Computed values

## AsTe$_4$ glass
r2SCAN+rVV10 results
remark: a learned potential made the glass; its conductivities tend to be high
300 K min. thermal conductivity (Cahill-Pohl): 0.23 W/(m K)
glass-limit thermal conductivity from Cahill's formula for T ≫ Θ$_D$: 0.23 W/(m K)
longitudinal sound velocity v$_l$: 2.18 km s⁻¹
transverse sound velocity: 1.14 km s⁻¹